DFT results

AlGa₃N₂SbP (Pm, #6), 2/2 superlattice by DFT-r2SCAN → mean atomic volume 18.0 Å³ per atom
In2AlGaSb4 (Pm), 2 + 2 superlattice by DFT-r2SCAN → average distance between Ga and its 4 nearest neighbours 2.703 Å, average distance between Al and its 4 nearest neighbours 2.712 Å
PtTiSe₂Te₂ (P3m1, #156), 1/1 superlattice by DFT-PBEsol → mean atomic volume 23.1 Å³ per atom
ordered Sn₀.₂₅Ge₀.₇₅S (Pm, #6) by PET-OMat-S (machine-learned potential) → mean atomic volume 22.5 Å³ per atom
ZrSnSe2S2 (P3m1), 2 + 2 superlattice by PBE+D3(BJ) → theoretical density 5.040 g/cc, average nearest-neighbour interatomic distance 2.615 Å, lattice constant a 3.714 Å, unit-cell edge length c 11.92 Å, average distance between S and its 3 nearest neighbours 2.575 Å, average distance between Se and its 3 nearest neighbours 2.693 Å
SnIn₃Cu₂Au₂ (Pmm2, #25) by DFT-PBEsol → calculated bandgap energy 0.00 eV
NiRu₂ (P3̄m1, #164) by PET-OMat-S (machine-learned potential) → mean atomic volume 13.0 Å³ per atom
Ni₂PdFe (P4/mmm, #123) by DFT-PBEsol → mean atomic volume 11.9 Å³ per atom
BaSrTi₂O₆ (BST50) (Pmm2, #25), 1/1 superlattice by MACE-MPA-0 (machine-learned potential) → mean atomic volume 12.9 Å³ per atom
BiSbSTe2, sheet, two layers, turned 180°, Te over Sb by optB88-vdW → electron affinity χ 4.49 eV
GaInSSe, nanosheet by PET-OMat-S+D3(BJ) (machine-learned potential) → heat of formation -0.51 eV per atom
ordered GaSb₀.₅As₀.₅ (P4̄m2, #115), 3/3 superlattice by PET-OMAD-S (machine-learned potential) → B0 55 GPa
InBN₂ (P3m1, #156) by DFT-PBEsol → calculated bandgap energy 0.80 eV
CuSrBaO₂Te (P4/mmm, #123), 2/2 superlattice by DFT-PBE → mean atomic volume 21.6 Å³ per atom
SrH₂ (strontium hydride) (Fm3̄m, #225) by PET-OMat-S+D3(BJ) (machine-learned potential) → longitudinal sound speed in the polycrystalline material 4.935 km/s, transverse sound velocity vt of the polycrystalline aggregate 3.063 km/s, Debye temperature ΘD from the average sound velocity 396.6 K
OsRu (P6̄m2, #187), 3/3 superlattice by DFT-PBEsol → density of states within about 0.4 eV of the Fermi energy 0.715 states/eV per atom, ħω_p (directional average) 8.418 eV, basal-plane Drude plasma energy ħω_p 8.207 eV, ωp ∥ c 8.825 eV, ρ × λ (directional average) 5.130 10⁻¹⁶ Ω m², basal-plane ρλ 5.552 10⁻¹⁶ Ω m²